crystal, case, theory, remark, result
amorphous Al2O3 with 7.2 OH/nm², "reaction C8H11O3Si* + H* → C8H12O3Si at a full inhibitor layer of trimethoxy(phenyl)silane (bound by SiPh(OMe)3 + H* → SiC8H11O2* + CH4O; 1.8 per nm²), lateral cell area: 1.11 nm²", transition-state theory on r2SCAN+rVV10, this method missed its lab check on layers' densities and losses; one patch of a glass that a learned potential made; the slab has a lower form, "Arrhenius activation energy in the forward direction at 250 °C 0.56 eV; log10 of the forward pre-exponential factor (in s⁻¹) at 250 °C 13.0; log10 of the forward reaction rate constant in s⁻¹, T = 250 °C 7.6; decadic logarithm of the reverse reaction rate constant, k in s⁻¹, at 250 °C 12.9; EA (Arrhenius) for volatile product desorption at 250 °C 1.33 eV; lg(A/s⁻¹), desorption of the gaseous product, T = 250 °C 20.2"
bare TiN(100), "reaction C2H5O* → C2H5* + O* at a full inhibitor layer of ethanol (bound by EtOH → C2H5O* + ½ H2; 6.7 per nm²), 1.78 nm² cell", transition-state theory on rev-vdW-DF2//r2SCAN+rVV10, r2SCAN+rVV10 missed its lab check on layers' densities and losses; with estimated vibrations, "Arrhenius activation energy in the forward direction at 250 °C 1.94 eV; log10 of the forward reaction rate constant in s⁻¹, T = 250 °C -4.8; log10 of the forward rate per site in s⁻¹ at 250 °C, ignoring the reverse reaction -4.8"
clean (001) surface of C54-TiSi2, "reaction C2H5O* → C2H4 + OH* at a full inhibitor layer of ethanol (bound by EtOH → C2H5O* + H*; 5.1 per nm²), lateral cell area: 1.57 nm²", transition-state theory on rev-vdW-DF2//r2SCAN+rVV10, r2SCAN+rVV10 missed its lab check on layers' densities and losses; a lower path may exist; the slab has a lower form, "Arrhenius activation energy in the forward direction at 250 °C 1.43 eV; log10 of the forward reaction rate constant in s⁻¹, T = 250 °C -0.9; decadic logarithm of the reverse reaction rate constant, k in s⁻¹, at 250 °C 5.5"
amorphous HfO2 with 6.7 OH/nm², "reaction C5H10F3OSi* + H* → C5H11F3OSi at a full inhibitor layer of (dimethylamino)dimethyl(3,3,3-trifluoropropyl)silane (bound by SiMe2(C2H4CF3)(NMe2) + H* → SiC5H10F3* + C2H7N; 1.7 per nm²), lateral cell area: 1.19 nm²", transition-state theory on rev-vdW-DF2//r2SCAN+rVV10, r2SCAN+rVV10 missed its lab check on layers' densities and losses; one patch of a glass that a learned potential made, "Arrhenius activation energy in the forward direction at 250 °C 0.61 eV; log10 of the forward reaction rate constant in s⁻¹, T = 250 °C 6.9; EA (Arrhenius) for volatile product desorption at 250 °C 1.26 eV; log10 k in s⁻¹ for the product desorption step at 250 °C 7.4"
clean Ru(0001), "reaction SiC4H10* + SiC4H9* + H* → Si2C4H11* + C4H9* at a full inhibitor layer of butylsilane (bound by SiH3(nBu) → SiC4H10* + H2; 6.3 per nm²), lateral cell area: 1.57 nm²", transition-state theory on optB88-vdW//r2SCAN+rVV10, r2SCAN+rVV10 missed its lab check on layers' densities and losses; with estimated vibrations, "Arrhenius activation energy in the forward direction at 250 °C 2.36 eV; log10 of the forward reaction rate constant in s⁻¹, T = 250 °C -9.4; log10 of the forward rate per site in s⁻¹ at 250 °C, ignoring the reverse reaction -9.4"
"non-crystalline RuO2 skin on Ru(0001) carrying 3.8 OH groups per nm² (native oxide of ruthenium, modelled)", "reaction C4H9S* → C4H8 + S* + H* at a full inhibitor layer of butanethiol (bound by BuSH + OH* → C4H9S* + H2O; 3.8 per nm²), lateral cell area: 1.57 nm²", transition-state theory on optB88-vdW//r2SCAN+rVV10, r2SCAN+rVV10 missed its lab check on layers' densities and losses; its electronic state is in doubt; one patch of a glass that a learned potential made, "Arrhenius activation energy in the forward direction at 250 °C 1.50 eV; log10 of the forward reaction rate constant in s⁻¹, T = 250 °C -1.1; decadic logarithm of the reverse reaction rate constant, k in s⁻¹, at 250 °C 5.1; EA (Arrhenius) for volatile product desorption at 250 °C 0.76 eV; log10 k in s⁻¹ for the product desorption step at 250 °C 9.5"
wurtzite-type CoO(0001) surface with a bridging OH coverage of 5.7 nm⁻² (model of the native oxide of Co), "reaction C4H9S* → C4H8 + SH* at a full inhibitor layer of butanethiol (bound by BuSH + OH* → C4H9S* + H2O; 5.7 per nm²), lateral cell area: 1.40 nm²", transition-state theory on HSE06-D3(BJ)//r2SCAN+rVV10, r2SCAN+rVV10 missed its lab check on layers' densities and losses; a lower path may exist; a structure isn't fully relaxed, "Arrhenius activation energy in the forward direction at 250 °C 2.42 eV; log10 of the forward reaction rate constant in s⁻¹, T = 250 °C -9.6; decadic logarithm of the reverse reaction rate constant, k in s⁻¹, at 250 °C -3.0"
clean Cu(111), "reaction C4H9S* → C4H8S + H* at a full inhibitor layer of diethyl sulfide (bound by Et2S → C4H9S* + ½ H2; 2.7 per nm²), lateral cell area: 1.48 nm²", transition-state theory on r2SCAN+rVV10, this method missed its lab check on layers' densities and losses, "Arrhenius activation energy in the forward direction at 250 °C 1.04 eV; log10 of the forward pre-exponential factor (in s⁻¹) at 250 °C 13.3; log10 of the forward reaction rate constant in s⁻¹, T = 250 °C 3.3; decadic logarithm of the reverse reaction rate constant, k in s⁻¹, at 250 °C 6.6; EA (Arrhenius) for volatile product desorption at 250 °C 0.82 eV; lg(A/s⁻¹), desorption of the gaseous product, T = 250 °C 17.0"